Computed values

We ran hybrid DFT (HSE06) on hexagonal Mg₂NiAl (space group P6₃/mmc, hexagonal) (-0.75% uniaxial strain parallel to [11̄00]) and found that its calculated band gap is 0.00 eV.

We ran WC on orthorhombic CsRb₂CdF₅ (space group Immm, orthorhombic) and found that its calculated band gap is 4.18 eV.

When orthorhombic Ga₂TiO₅ (space group Cmcm, orthorhombic) is calculated with revTPSS, the calculated band gap is 3.01 eV.

When SrAg2Al2 (space group P4/nmm) is calculated with DFT-PBEsol, the calculated band gap is 0.00 eV.

We ran DFT (r2SCAN) on tetragonal MgHfPtZn (space group P4/nmm, tetragonal) and found that its calculated band gap is 0.00 eV.

When triclinic C₆H₈O₄ (space group P1, triclinic) (at a pressure of 4 GPa) is calculated with DFT (LDA) (remark: doubtful: the cell's symmetry or starting geometry may have kept it from a lower structure), the calculated band gap is 2.97 eV.

When monoclinic Ge₃As₂Sb (space group C2/m, monoclinic) (under biaxial strain of +3% in the (001) plane) is calculated with HSEsol, the calculated band gap is 0.69 eV.

We ran hybrid DFT (HSE06) on monoclinic BaSr₂Ag₃O₆ (space group C2/m, monoclinic) and found that its calculated band gap is 0.00 eV.